DFT results

Crystal	Space group	Theory	Formation energy from the elements [eV per atom]
ordered YSc3Al0.5In0.5N5	P1	PET-OMAD-S (machine-learned potential)	-1.68
ordered YHfZr1.5Ti0.5	Fmm2	AM05	0.12